Calculated properties

(SOF$_{3}$)(AsF$_{6}$) (space group Pnma) was studied in HSE06, where its calculated electronic band gap equals 7.33 eV.